Simulation summary

Ga dangling bond (backed by three N) with Ge in place of the Ga near the interface of Al2SiO5 on GaN(0001), 0.8 Å deep in GaN, interface 1, Ga-face (0001) GaN/Al2SiO5
functional: HSE06 hybrid DFT
remark: one site in one model; a hybrid's energy for a metal is a doubtful reference; not checked against measurements
passivation reaction energy (negative if exothermic) exchanging atoms with Ge and α-Ga (Fermi level at mid-gap of GaN): 1.35 eV